* CaLa2NpN4 in Fmm2: r²SCAN electron band mass 0.75 mₑ